DFT results

zinc-blende ZnTe, vacant Zn lattice site, net charge -2 e | hybrid DFT (HSE06) (remark: a lower structure may have been missed; this charge state may not be the stable one) | d(vac–Te) for the 4 Te atoms closest to the vacancy: 2.50 Å